First-principles data

4H-carborundum, phosphorus–magnesium complex (PC–MgSi), on the quasi-cubic site of C and the quasi-cubic site of Si, net spin 1 μB at charge 0 and 0 μB at charge -1 / DD-r2SCAN / mass-weighted displacement ΔQ between the charge states (0/-1) 0.90 amu^½ Å / largest displacement of an atom between the charge states (0/-1) 0.07 Å
m-hafnium dioxide, nitrogen–nitrogen complex (NO–NO), O sites: CN = 4 to Hf, d_avg = 2.20 Å, and CN = 4 to Hf, d_avg = 2.20 Å, M = 0 μB (q = 0), 1 μB (q = -1), metastable at q = 0 / r2SCAN (remark: one charge is never the lowest (negative U)) / mass-weighted displacement ΔQ between the charge states (0/-1) 4.94 amu^½ Å / largest displacement of an atom between the charge states (0/-1) 0.43 Å
wurtzite zinc(II) oxide (#186), vacancy–magnesium complex (VO–MgZn), total magnetic moment 0 μB for q = +2 and 1 μB for q = +1 / DD-r2SCAN (remark: one charge is never the lowest (negative U); the pair isn't bound at some charges) / mass-weighted displacement ΔQ between the charge states (+2/+1) 5.83 amu^½ Å / largest displacement of an atom between the charge states (+2/+1) 0.39 Å
hafnium zirconate (#7), hydrogen–tungsten complex (Hᵢ–W_Hf), M_tot = 1 μ_B at q = -2, M_tot = 0 μ_B at q = -3, metastable state at q = -2 / r2SCAN / mass-weighted displacement ΔQ between the charge states (-2/-3) 2.85 amu^½ Å / largest displacement of an atom between the charge states (-2/-3) 0.39 Å